formula  space group  method  theoretical band-gap energy [eV]
Mn4CuC2As  P-6m2  r2SCAN meta-GGA  0.00